When the reaction RuCl₂(CO)₄(g) + e⁻ → RuCl₂(CO)₃⁺(g) + CO(g) + 2e⁻ is calculated with B2GP-PLYP-D3(BJ)//ωB97X-D3(BJ) (remark: not checked against measurements), the thermochemical threshold energy at 0 K is 10.66 eV.
We ran scalar-relativistic r2SCAN on a neutral P atom interacting with a neutral Ge atom in vacuum (lowest electronic state found, spin-unrestricted) and found that its expectation value of S² (0.5 Å apart) is 0.76, its expectation value of S² (0.6 Å apart) is 0.75, its expectation value of S² (0.7 Å apart) is 0.75, its expectation value of S² (0.8 Å apart) is 0.75, its expectation value of S² (0.9 Å apart) is 0.76 and its expectation value of S² (1 Å apart) is 0.76.
We ran ωB97M-V/SMD//B3LYP-D4 on the fourth transition state in the aqueous cleavage of the Si-N bond of Si(NH2)2F-NHSiH3 (a cluster model of silicon nitride) by H3PO4 (1 further explicit water, etchant at 1 mol/L, associative path; at this point: H transfer) and found that its Si-N Wiberg bond order (bond to the leaving group) is 0.67, its intrinsic atomic orbital charge on the central Si is 1.81 e and its intrinsic atomic orbital charge on the leaving N is -1.20 e.
When an In atom (bonded to 5 O; 2.72 Å from the defect) at interstitial H (charge +1; as a hydroxyl; nearest metals Zn at 2.5 Å, In at 2.6 Å, In at 2.7 Å, In at 3.1 Å and Ga at 3.2 Å) in amorphous multicomponent oxide with In, Ga and Zn cations in a mole ratio of 5:1:6 is calculated with r²SCAN (remark: such values missed their lab check, which had only other elements; a learned potential made the glass), the quadrupole coupling C_Q of ¹¹⁵In is -196 MHz and the field-gradient asymmetry η is 0.45.